Computed values

| Compound | Space group | measured | Functional | Result |
|---|---|---|---|---|
| RbAgCrO4 | Cmcm | - | r²SCAN+rVV10 | density ρ 4.63 g/cm3; energy relative to competing phases 38 meV atom⁻¹; crystal binding energy relative to isolated atoms 4.39 eV per atom |
| TlAlTe2 | I-42d | - | r²SCAN+rVV10 | density ρ 6.00 g/cm3; energy relative to competing phases 84 meV atom⁻¹; crystal binding energy relative to isolated atoms 3.24 eV per atom |
| Cs2I5Br | R3m | - | r²SCAN+rVV10 | density ρ 4.64 g/cm3; energy relative to competing phases 30 meV atom⁻¹; crystal binding energy relative to isolated atoms 2.26 eV per atom |
| BaLa2SiN4 | I-42d, No. 122 | - | r2SCAN | density ρ 6.34 g/cm3; energy relative to competing phases 172 meV atom⁻¹; crystal binding energy relative to isolated atoms 5.49 eV per atom |
| Ga2PSCl | Pmn21 | - | r²SCAN+D4 | density ρ 3.50 g/cm3; energy relative to competing phases 4 meV atom⁻¹ |
| Na2PdTeSe | Cmc2_1, No. 36 | - | r2SCAN | density ρ 4.80 g/cm3; energy relative to competing phases 28 meV atom⁻¹; crystal binding energy relative to isolated atoms 3.08 eV per atom |
| Ga4P3HS | Pmn21 | - | r²SCAN+D4 | density ρ 3.68 g/cm3; energy relative to competing phases 39 meV atom⁻¹ |
| Heusler Pd2TiAl | Fm-3m, No. 225 | - | r²SCAN+rVV10 | density ρ 8.05 g/cm3; energy relative to competing phases -28 meV atom⁻¹; crystal binding energy relative to isolated atoms 5.16 eV per atom; DOS at the Fermi level 0.81 per eV per atom |
| TiNbRu2 | R-3m, No. 166 | - | PBEsol | density ρ 9.61 g/cm3; DOS at the Fermi level 1.03 per eV per atom |
| ScZr2NbGa2 | P-3m1 | - | r2SCAN | density ρ 6.61 g/cm3; crystal binding energy relative to isolated atoms 5.05 eV per atom; DOS at the Fermi level 0.508 per eV per atom |
| Ca2C3 | C2/m | - | r2SCAN | density ρ 2.65 g/cm3; energy relative to competing phases -147 meV atom⁻¹; crystal binding energy relative to isolated atoms 5.68 eV per atom |
| Y3Sc6Tl2PbC3 | P-3m1, No. 164 | - | r2SCAN | density ρ 6.45 g/cm3; energy relative to competing phases 28 meV atom⁻¹; DOS at the Fermi level 0.32 per eV per atom |
| Ba3Ga3Ge2TaO14 | P321 | - | r2SCAN | density ρ 5.75 g/cm3; energy relative to competing phases -22 meV atom⁻¹; crystal binding energy relative to isolated atoms 5.64 eV per atom |
| NbOBr2 (niobium oxydibromide) | Cm, No. 8 | - | rev-vdW-DF2 | density ρ 4.90 g/cm3 |
| CsIn3O5 | Pmmm | - | r2SCAN | density ρ 6.47 g/cm3; crystal binding energy relative to isolated atoms 4.17 eV per atom |
| shandite Rh3Sn2S2 | R-3m | density = 8.243 g/cm³ (trigonal, X-ray density) | r²SCAN+rVV10 | density ρ 8.25 g/cm3; energy relative to competing phases 13 meV atom⁻¹; crystal binding energy relative to isolated atoms 4.94 eV per atom; DOS at the Fermi level 0.54 per eV per atom |